r2SCAN+U predicts that Fe₅Pd₂O₁₂ (space group P1̄) has a density of 5.52 g/cm^3 and an energy above the lowest-energy combination of other phases of 120 meV/atom.